FrAgF5 (Immm) was studied in r²SCAN, where its net magnetic moment equals 0.00 μB/atom. Y2UAs3 (I4/mmm, #139) was studied in r²SCAN, where its magnetisation equals 0.21 T and its spin polarisation at Fermi level equals 48 %. Eu2F5 (C2/c, #15) was studied in r²SCAN, where its electrons per atom (filled shells, Eu 5d) equals 0.8, its band centre from the Fermi level (filled shells, Eu 5d) equals -6.15 eV, its electrons per atom (filled shells, Eu 4f) equals 6.4, its band centre from the Fermi level (filled shells, Eu 4f) equals -0.71 eV, its electrons per atom (filled shells, F 2p) equals 5.5 and its band centre from the Fermi level (filled shells, F 2p) equals -5.53 eV. Within r2SCAN+rVV10, C5H6IN3O2 (P212121, #19) is found to have an energy above hull of 359 meV/atom, a cohesive energy of 4.51 eV/atom, a density of 2.19 g/cm³ and a formation energy with spin-orbit coupling of -0.150 eV/atom.